Task: estimate the HSE06 hybrid DFT result for a Ga vacancy near the interface of Al2O3 on Ga-terminated GaAs(001) (6.1 Å into the GaAs from interface 1, the upper cation-terminated (001) face of GaAs against Al2O3, at a site bonded to 4 As) (remark: one site in one model; a metastable level; the defect moves or rebonds away from this site; not converged with the cell's size; a broken-symmetry spin state; this method missed its lab check).
Answer: Fermi level position above the GaAs VBM where the stable charge state changes between 0 and -1 0.32 eV, E_CBM(GaAs) − ε(0/-1) 0.93 eV, (0/-1) charge transition level above the VBM of amorphous Al2O3 3.06 eV and conduction band minimum of amorphous Al2O3 minus the (0/-1) charge transition level 2.38 eV

Task: estimate the HSE06 hybrid DFT result for P vacancy near the interface of coherently strained In0.5Ga0.5P on GaAs(001) (3.5 Å into the In0.5Ga0.5P from interface 1, at a site bonded to 2 Ga + 2 In) (remark: one site in one model; this method missed its lab check).
Answer: Fermi level position above the GaAs VBM where the stable charge state changes between +1 and 0 0.83 eV, E_CBM(GaAs) − ε(+1/0) 0.42 eV, Fermi level position above the In0.5Ga0.5P VBM where the stable charge state changes between +1 and 0 1.18 eV, E_CBM(In0.5Ga0.5P) − ε(+1/0) 0.58 eV, Fermi level position above the GaAs VBM where the stable charge state changes between 0 and -1 0.85 eV and E_CBM(GaAs) − ε(0/-1) 0.40 eV